half-Heusler LiZnAs / LDA / atomic volume: 16.3 Å³/atom
BaAu₂P₄ [I4/mmm, no. 139] / GGA-PBEsol / elastic stiffness constant C33: 109.3 GPa / elastic stiffness constant C44: 2.26 GPa / ν_VRH: 0.433